Calculated properties

According to rSCAN, the (10-10) surface plane of dhcp Pd in P6_3/mmc (film 4.7 angstroms in thickness) (remark: doubtful: it includes the strain energy of another functional's geometry) has a surface energy σ of 1.53 J m-2. Measurements on Pd (fcc, Fm-3m) find a mean surface energy of 2.1 J/m².

At the DFT (PBE) level, the (110) surface of chalcopyrite ZnGeAs2 in I-42d (7.9 Å film) (remark: doubtful: it includes the strain energy of another functional's geometry) shows a surface energy σ of 0.54 J m-2.